Computed values

Calculations on BaEr₂PtO₅ [Pnma, no. 62] (temperature: 300) with Boltzmann equation in r2SCAN yield a lattice thermal conductivity (κxx + κyy + κzz)/3 at 300 K in r2SCAN of 1.72 W/m·K, a smallest eigenvalue of the κL tensor at 300 K (r2SCAN-BTE) of 1.44 W/m·K, an anisotropy factor κ_lat(max)/κ_lat(min) at T = 300 K from the BTE with the r2SCAN meta-GGA of 1.40, an average frequency-normalised phonon broadening at 300 K at the r2SCAN level of 3.6 % and an off-diagonal share of the lattice thermal conductivity at 300 K from r2SCAN Boltzmann transport of 28.00 %. When Sr2Bi2O5 (phase not stated) is measured, the density is 6.628 g/cm³ (from XRD lattice parameters). With r²SCAN, we obtain for Sr₂Bi₂O₅ [Pnma, no. 62] a density of 6.55 g/cm3, a signed distance to the hull of all other phases (positive above) of -26 meV atom⁻¹ and an E_coh per atom of 4.61 eV atom⁻¹.